Computed values

compound & space group & case & functional & remark & result \\
\hline
CuInZrS3 & P21/m & - & r2SCAN & - & mean phonon frequency (Cu) 126 cm-1; mean phonon frequency (In) 44 cm-1; mean phonon frequency (Zr) 156 cm-1; mean phonon frequency (S) 235 cm-1 \\
BaAg2GeS4 & I-42m & - & r2SCAN & - & refractive indices for light polarised (across c) 2.519; refractive indices for light polarised (along c) 2.302 \\
orthorhombic PrYbSe$_3$ & Cmcm, orthorhombic & temp. 300 K & r2SCAN+rVV10 & - & lattice thermal conductivity 2.2 W/(m K); isotopically pure lattice thermal conductivity 2.2 W/(m K); lattice thermal conductivity in 100 nm grains 1.7 W/(m K); lattice thermal diffusivity 1.4 mm²/s; isochoric heat capacity 1.52 MJ/(m³ K); heat capacity weighted anharmonic linewidth percent of frequency 1.4 \\
AgAu3S2 & R-3m & - & r2SCAN+rVV10 & has imaginary modes & most imaginary phonon frequency -10 cm-1; highest phonon frequency 396 cm-1; highest longitudinal phonon frequency at gamma 395 cm-1 \\